GGA-PBEsol gives a P substitutional on As in As1 K1 Rb2 (P6_3/mmc, hexagonal) (1 in 8) a density of electronic states g(E) within roughly 0.4 eV on either side of the Fermi level of 0.770 states/eV per atom.

HSE gives In2 S4 Te1 (I4/m, tetragonal) a V/N of 27 Å3/atom.